First-principles data

ordered SrTe<sub>0.4</sub>S<sub>0.6</sub> [#166], compare: mixture by RPBE against the same mixture relaxed again → RPBE formation energy with respect to the mixture of competing phases 38 meV/atom